First-principles data

## clean Cu(111), tricarbonyl(trimethylenemethane)ruthenium adsorbed on a full inhibitor layer of 1-octanethiol (bound by OctSH → C8H17S* + ½ H2; 6.1 per nm²), less one molecule per cell,, 1.48 nm² supercell
optB88-vdW//r2SCAN+rVV10 results
remark: not checked against measurements
molecular adsorption energy (negative if bound): -0.79 eV

## amorphous SiO2 with 4.1 OH/nm², MoCl5 adsorbed on a full inhibitor layer of phenylphosphonic acid (bound by PhPO3H2 + OH* → PC6H6O3* + H2O; 3.4 per nm²), less one molecule per cell,, 1.45 nm² supercell
rev-vdW-DF2//r2SCAN+rVV10 results
remark: not checked against measurements; one patch of a glass that a learned potential made; the slab has a lower form
molecular adsorption energy (negative if bound): -1.55 eV

## clean Ru(0001), MoOF4 adsorbed, 1.01 nm² supercell
optB88-vdW//r2SCAN+rVV10 results
remark: not checked against measurements; the adsorbed molecule has a nearly broken bond
molecular adsorption energy (negative if bound): -1.89 eV

## TiN(100) (clean surface), benzoic acid adsorbed, 1.16 nm² supercell
optB88-vdW//r2SCAN+rVV10 results
remark: not checked against measurements
molecular adsorption energy (negative if bound): -1.65 eV